Computed values

Compound  Space group  System  Theory  Remark  Result
BiMgKBr6  P312  -  DFT (LDA)  -  ΔHf -1.5 eV per atom
tetragonal double perovskite WZnSr2O6  -  -  HLE16  -  average high-frequency dielectric constant 4.102; orientationally averaged refractive index in the long-wavelength limit 2.025; signed birefringence (nε − nω) 0.011
Al2GaBAs4  R3m  -  DFT (PBEsol)  without LO-TO splitting  top zone-centre optical mode 622 1/cm
PtNbTa  Fmmm  on the lattice of TaNbCo  HSE12s+SOC  -  calculated E_gap 0.0 eV